According to HSE06, Hg on Mg's site in MgO (space group Fm-3m) (in its lowest form at each charge) (remark: not checked against measurements) has a change in formation energy at a hydrostatic volume change of -1.5% (charge 0) of 193 meV, a change in formation energy at a hydrostatic volume change of +1.5% (charge 0) of -185 meV, a change in formation energy at -2% biaxial strain in the (001) plane in the most favourable orientation (charge 0) of 368 meV, a change in formation energy at +2% biaxial strain in the (001) plane in the most favourable orientation (charge 0) of -325 meV, a change in formation energy at -1% strain under uniaxial stress along [110] in the most favourable orientation (charge 0) of 82 meV and a change in formation energy at +1% strain under uniaxial stress along [110] in the most favourable orientation (charge 0) of -82 meV.
At the PBEsol level, Ga on a lattice site ($\mathrm{Ga_{Al}}$) in face-centered cubic Al (remark: this method missed its lab check) shows a change in formation energy at a hydrostatic volume change of -1.5% of 6 meV, a change in formation energy at a hydrostatic volume change of +1.5% of -6 meV, a change in formation energy at -2% biaxial strain in the (111) plane of 4 meV, a change in formation energy at +2% biaxial strain in the (111) plane of -12 meV, a change in formation energy at -1% strain under uniaxial stress along [100] of 1 meV and a change in formation energy at +1% strain under uniaxial stress along [100] of -1 meV.
According to HSE06, a Mn dopant on a La site ($\mathrm{Mn_{La}}$) in hexagonal La$_2$O$_3$ (space group P$\bar{3}$m1, no. 164) (ground-state structure at each charge state q) (remark: the supercell may bias an open shell's anisotropy; not checked against measurements) has a change in formation energy at a hydrostatic volume change of -1.5% (charge -1, Fermi level at the valence band top) of -26 meV, a change in formation energy at a hydrostatic volume change of +1.5% (charge -1, Fermi level at the valence band top) of 6 meV, a change in formation energy at -2% biaxial strain in the (001) plane (charge -1, Fermi level at the valence band top) of -253 meV, a change in formation energy at +2% biaxial strain in the (001) plane (charge -1, Fermi level at the valence band top) of 46 meV, a change in formation energy at -1% strain under uniaxial stress along [100] in the most favourable orientation (charge -1, Fermi level at the valence band top) of -53 meV and a change in formation energy at +1% strain under uniaxial stress along [100] in the most favourable orientation (charge -1, Fermi level at the valence band top) of -7 meV.
At the HSE06 level, Zn on Ge's site in rutile GeO2 (space group P42/mnm) (in its lowest form at each charge) (remark: the supercell may bias an open shell's anisotropy; not checked against measurements) shows a change in formation energy at a hydrostatic volume change of -1.5% (charge 0) of 199 meV, a change in formation energy at a hydrostatic volume change of +1.5% (charge 0) of -197 meV, a change in formation energy at -2% biaxial strain in the (001) plane (charge 0) of 349 meV, a change in formation energy at +2% biaxial strain in the (001) plane (charge 0) of -309 meV, a change in formation energy at -1% strain under uniaxial stress along [100] (charge 0) of 42 meV and a change in formation energy at +1% strain under uniaxial stress along [100] (charge 0) of -49 meV.
According to HSE06, Cl on O's site next to F on O's site in monoclinic ZrO2 (space group P21/c) (in its lowest form at each charge) (remark: not checked against measurements) has a change in formation energy at a hydrostatic volume change of -1.5% (charge +2, Fermi level at the valence band top) of 69 meV, a change in formation energy at a hydrostatic volume change of +1.5% (charge +2, Fermi level at the valence band top) of -132 meV, a change in formation energy at -2% biaxial strain in the (001) plane (charge +2, Fermi level at the valence band top) of 361 meV, a change in formation energy at +2% biaxial strain in the (001) plane (charge +2, Fermi level at the valence band top) of -414 meV, a change in formation energy at -1% strain under uniaxial stress along [100] (charge +2, Fermi level at the valence band top) of -50 meV and a change in formation energy at +1% strain under uniaxial stress along [100] (charge +2, Fermi level at the valence band top) of 34 meV.
At the HSE06 level, Ir on Hf's site in monoclinic HfO2 (space group P21/c) (in its lowest form at each charge) (remark: not checked against measurements) shows a change in formation energy at a hydrostatic volume change of -1.5% (charge -1, Fermi level at the valence band top) of 27 meV, a change in formation energy at a hydrostatic volume change of +1.5% (charge -1, Fermi level at the valence band top) of -2 meV, a change in formation energy at -2% biaxial strain in the (001) plane (charge -1, Fermi level at the valence band top) of -36 meV, a change in formation energy at +2% biaxial strain in the (001) plane (charge -1, Fermi level at the valence band top) of 42 meV, a change in formation energy at -1% strain under uniaxial stress along [100] (charge -1, Fermi level at the valence band top) of 52 meV and a change in formation energy at +1% strain under uniaxial stress along [100] (charge -1, Fermi level at the valence band top) of -50 meV.
At the HSE06 level, a Sn dopant on a Ga site paired with a Ga vacancy defect ($\mathrm{Sn_{Ga}}$–$\mathrm{v_{Ga}}$) in InGaZnO$_4$ (space group P2/m, no. 10) (ordered cation arrangement, most stable geometry at each charge q) (remark: not checked against measurements) shows a change in formation energy at a hydrostatic volume change of -1.5% (charge -2, Fermi level at the valence band top) of 174 meV, a change in formation energy at a hydrostatic volume change of +1.5% (charge -2, Fermi level at the valence band top) of -202 meV, a change in formation energy at -2% biaxial strain in the (001) plane (charge -2, Fermi level at the valence band top) of 487 meV, a change in formation energy at +2% biaxial strain in the (001) plane (charge -2, Fermi level at the valence band top) of -531 meV, a change in formation energy at -1% strain under uniaxial stress along [100] (charge -2, Fermi level at the valence band top) of 41 meV and a change in formation energy at +1% strain under uniaxial stress along [100] (charge -2, Fermi level at the valence band top) of -47 meV.
According to HSE06, a vacancy of In next to a vacancy of O in bixbyite In2O3 (space group Ia-3) (in its lowest form at each charge) (remark: not checked against measurements) has a change in formation energy at a hydrostatic volume change of -1.5% (charge -1, Fermi level at the valence band top) of 60 meV, a change in formation energy at a hydrostatic volume change of +1.5% (charge -1, Fermi level at the valence band top) of -81 meV, a change in formation energy at -2% biaxial strain in the (001) plane in the most favourable orientation (charge -1, Fermi level at the valence band top) of -44 meV, a change in formation energy at +2% biaxial strain in the (001) plane in the most favourable orientation (charge -1, Fermi level at the valence band top) of -239 meV, a change in formation energy at -1% strain under uniaxial stress along [110] in the most favourable orientation (charge -1, Fermi level at the valence band top) of -35 meV and a change in formation energy at +1% strain under uniaxial stress along [110] in the most favourable orientation (charge -1, Fermi level at the valence band top) of -56 meV.
At the HSE06 level, As on Si's site next to interstitial O in α-quartz SiO2 (space group P3221) (in its lowest form at each charge) (remark: the supercell may bias an open shell's anisotropy; not checked against measurements) shows a change in formation energy at a hydrostatic volume change of -1.5% (charge 0) of 40 meV, a change in formation energy at a hydrostatic volume change of +1.5% (charge 0) of -33 meV, a change in formation energy at -2% biaxial strain in the (001) plane (charge 0) of 95 meV, a change in formation energy at +2% biaxial strain in the (001) plane (charge 0) of -47 meV, a change in formation energy at -1% strain under uniaxial stress along [100] in the most favourable orientation (charge 0) of 9 meV and a change in formation energy at +1% strain under uniaxial stress along [100] in the most favourable orientation (charge 0) of -23 meV.
According to HSE06, a Ga dopant on a Si site paired with an interstitial H atom ($\mathrm{Ga_{Si}}$–$\mathrm{H_{i}}$) in zinc-blende SiGe (ordered phase of the alloy, minimum-energy defect configuration at each q) (remark: the pair may not be bound; not checked against measurements) has a change in formation energy at a hydrostatic volume change of -1.5% (charge -2, Fermi level at the valence band top) of 47 meV, a change in formation energy at a hydrostatic volume change of +1.5% (charge -2, Fermi level at the valence band top) of -51 meV and a change in formation energy at -1% strain under uniaxial stress along [110] in the most favourable orientation (charge -2, Fermi level at the valence band top) of -134 meV.
At the PBEsol level, Ni on Ru's site in B2 RuAl (space group Pm-3m) (remark: not checked against measurements) shows a change in formation energy at a hydrostatic volume change of -1.5% of -56 meV, a change in formation energy at a hydrostatic volume change of +1.5% of 51 meV, a change in formation energy at -2% biaxial strain in the (001) plane of -90 meV, a change in formation energy at +2% biaxial strain in the (001) plane of 62 meV, a change in formation energy at -1% strain under uniaxial stress along [100] of -14 meV and a change in formation energy at +1% strain under uniaxial stress along [100] of 11 meV.
At the HSE06 level, Ti on Si's site in β-Si3N4 (space group P63/m) (in its lowest form at each charge) (remark: not checked against measurements) shows a change in formation energy at a hydrostatic volume change of -1.5% (charge 0) of 169 meV, a change in formation energy at a hydrostatic volume change of +1.5% (charge 0) of -166 meV, a change in formation energy at -2% biaxial strain in the (001) plane (charge 0) of 249 meV, a change in formation energy at +2% biaxial strain in the (001) plane (charge 0) of -297 meV, a change in formation energy at -1% strain under uniaxial stress along [100] in the most favourable orientation (charge 0) of 18 meV and a change in formation energy at +1% strain under uniaxial stress along [100] in the most favourable orientation (charge 0) of -71 meV.